baddeleyite (ZrO<sub>2</sub>), substitutional zinc impurity at the zirconium site, charge -1, spin 1/2, about C1 symmetry, nucleus: Zr with 7 O at 2.08 to 2.20 Å, 2.08 Å from the atom with the most spin
functional: r2SCAN on HSE06 geometries
remark: this charge is never the stable one
e²qQ/h (⁹¹Zr): -36.0 MHz
integrated spin magnetization in the atom's Voronoi volume: -0.018 electrons